When Rh_i in diamond cubic Si in Fd-3m (charge 0, spin 1/2, about C2v symmetry, nucleus: Si with 4 Si at 2.34 to 2.36 Å, 4.84 Å from the atom with the most spin, mean of 2 alike) is calculated with HSE06 (remark: sensitive to the k-mesh; the isotropic part lacks core polarization), the ²⁹Si HFC A_xx (principal value of smallest magnitude) is 4.22 MHz, the ²⁹Si principal hyperfine coupling constant (intermediate in magnitude) is 4.31 MHz and the largest-magnitude principal value of the ²⁹Si hyperfine tensor is 4.86 MHz.